Computed values

compound & symmetry & functional & bulk modulus [GPa] \\
\hline
MoWTaN3 & R3, No. 146 & MACE-MPA-0 (machine-learned potential) & 428 \\
AlCo3Sc2 & P63/mmc, No. 194 & PET-OMat-S (machine-learned potential) & 127 \\
V3CAs & Cmcm & r2SCAN & 201 \\
Be3HgS3Te & P3m1, No. 156 & PBEsol & 72 \\